compound  case  theory  remark  computed centre of the second-lowest majority-spin Mo d defect level in the gap relative to the valence-band edge [eV]  computed bottom of the second-lowest majority-spin Mo d level in the gap (above the valence band edge) [eV]  computed top of the second-lowest majority-spin Mo d level in the gap (above the valence band edge) [eV]  occupancy of the second-lowest-lying majority-spin Mo d gap state [%]  share on Mo of the second-lowest majority-spin Mo d level in the gap [%]
cubic SrTiO₃ (Pm-3m) doped with Mo on 12.5% of the Ti sites (2.1×10²¹ cm⁻³)  periodic array of neutral dopants, at the undoped r2SCAN lattice, no spin-orbit coupling  HSE06 on r2SCAN geometries  not checked against measurements; its carriers are neither clearly free nor bound  3.36  3.19  3.49  0.0  58
molybdenum-doped rutile GeO₂ (P42/mnm), 2.08% Ge-site substitution, 7.5×10²⁰ cm⁻³  periodic array of neutral dopants, at the undoped r2SCAN lattice, no spin-orbit coupling  r²SCAN  not checked against measurements  2.00  2.00  2.00  100  70